DFT results

Nb2Ta3C5 [C2/m, No. 12]; revTPSS; DOS within ~0.4 eV of EF 0.336 states/eV per atom
CuSrP [P63/mmc, No. 194]; GGA-PBEsol; DOS within ~0.4 eV of EF 0.153 states/eV per atom
GeSi2C2Sn [P3m1, No. 156], neutral Sn monovacancy, supercell of 24 atoms; GGA-PBE; DOS within ~0.4 eV of EF 0.253 states/eV per atom
Ge5C [P-1], neutral C vacancy, 24-atom cell; r²SCAN; DOS within ~0.4 eV of EF 0.171 states/eV per atom
MoTiC2 [R-3m, No. 166], Cl-on-C substitution, substitution level 1/14; LDA; DOS within ~0.4 eV of EF 0.411 states/eV per atom
AlB2-type ZrB2 [P6/mmm], C substituting for B, 1 in 16; r²SCAN; DOS within ~0.4 eV of EF 0.138 states/eV per atom
Rh3Si2 [P-3m1, No. 164], neutral O interstitial, supercell of 30 atoms; GGA-PBEsol; DOS within ~0.4 eV of EF 0.332 states/eV per atom
Si2CGe [R3m, No. 160], vanadium-on-Si substitution (3-fold site), substitution level 1/14; revPBE; DOS within ~0.4 eV of EF 0.262 states/eV per atom; electron spin polarization in an energy window around EF 29.01 %; net spin magnetic moment per cell 2.668 μB; largest local spin magnetic moment μ_spin 2.005 μB
NaBaLi4Si2 [Pmm2, No. 25], Ga-on-Li substitution (site 2 of 2), x_Ga = 6.25%; PW91 (remark: doubtful); DOS within ~0.4 eV of EF 0.279 states/eV per atom
WMo [Imma]; GGA-PBE; DOS within ~0.4 eV of EF 0.563 states/eV per atom
lanthanum hexaboride (LaB6) [Pm-3m, No. 221], Al-on-B substitution, x_Al = 4.17%; GGA-PBE (remark: doubtful); DOS within ~0.4 eV of EF 0.127 states/eV per atom
W9Ge6Si10Sb2 [Cm], close pair; rev-vdW-DF2; DOS within ~0.4 eV of EF 0.257 states/eV per atom
TaNbCN [P3m1], neutral N interstitial, 36-atom cell; r²SCAN; DOS within ~0.4 eV of EF 0.384 states/eV per atom
Hf3CN2 [P-3m1], B substituting for N, 12.5% B; GGA-PBEsol; DOS within ~0.4 eV of EF 0.228 states/eV per atom
ReW2NbS8 [Pmm2, No. 25], Ta-on-W substitution (site 2 of 2), substitution level 1/4; r²SCAN+D3(BJ); DOS within ~0.4 eV of EF 0.352 states/eV per atom
NbSiAs [P4/nmm, No. 129]; r²SCAN; DOS within ~0.4 eV of EF 0.221 states/eV per atom
cadmium tin diphosphide (CdSnP2) [R3m, No. 160], Te-on-P substitution (next to 3 Cd and 1 Sn), x_Te = 25%; GGA-PBEsol; DOS within ~0.4 eV of EF 0.274 states/eV per atom
Sr2TiNbO6 [I4/m], La substituting for Sr, 1 in 6; GGA-PBEsol; DOS within ~0.4 eV of EF 0.249 states/eV per atom
HfSSe [P-6m2, No. 187], Cl-on-Se substitution, substitution level 1/8; r²SCAN+rVV10 (remark: doubtful); DOS within ~0.4 eV of EF 0.227 states/eV per atom
NbTa2C3 [P-3m1, No. 164], Pb-on-Ta substitution, substitution level 1/8; GGA-PBEsol; DOS within ~0.4 eV of EF 0.314 states/eV per atom
rock-salt indium mononitride [Fm-3m, No. 225]; LDA; DOS within ~0.4 eV of EF 0.044 states/eV per atom
Ni4Pd4CoFe3 [Pmm2, No. 25], Mn-on-Fe substitution (next to 4 Co, 4 Ni and 4 Pd), x_Mn = 16.7%; GGA-PBEsol; DOS within ~0.4 eV of EF 0.862 states/eV per atom; electron spin polarization in an energy window around EF -49.63 %; net spin magnetic moment per cell 29.48 μB; largest local spin magnetic moment μ_spin 3.174 μB
EuO [Fm-3m]; r²SCAN (remark: doubtful); DOS within ~0.4 eV of EF 0.637 states/eV per atom; electron spin polarization in an energy window around EF 81.30 %
In4AgNi [I422, No. 97]; LDA; DOS within ~0.4 eV of EF 0.488 states/eV per atom